Calculated properties

| formula | symmetry | case | functional | remark | result |
|---|---|---|---|---|---|
| Br1 Po1 Rh1 | - | neutral point defect V_Rh in a sheet, 36-atom supercell, referenced to the pure elements | LDA | doubtful: it includes the strain energy of another functional's geometry | defect formation energy 1.30 eV |
| Hf1 N4 V3 | Pm-3m, no. 221 | - | SevenNet-l3i5 (machine-learned potential) | - | volume 9.7 Å³/atom |
| O8 Se3 Te1 | Pm, no. 6 | - | rev-vdW-DF2 | doubtful: the cell and its end members may not have kept one structure | energy of mixing from SeO2 and TeO2 in the Pmc21 structure 1.247 meV/atom |
| Al7P2As5 | Imm2 | neutral P-on-As antisite (site 1 of 3), 28-atom cell, from the pure elements | optB88-vdW | doubtful: it includes the strain energy of another functional's geometry | defect formation energy -0.39 eV |
| Si5 Ta2 Zr4 | C2/m, no. 12 | - | BEEF-vdW | - | density of states within about 0.4 eV of the Fermi level 0.465 states/eV per atom |
| Al1 C2 Cs1 O6 | R-3, no. 148 | neutral point defect Ar_i, 40-atom supercell, referenced to the pure elements | PET-OMat-S (machine-learned potential) | - | defect formation energy 2.00 eV |
| Cd1 Hg2 S3(100) surface | Imm2, no. 44 | 8.3 Å thick film | PBEsol | - | ionization energy 5.69 eV |
| Al9 Cu1 Rh5 | R3, no. 146 | - | SOGGA11 | - | volume 15.6 Å³/atom |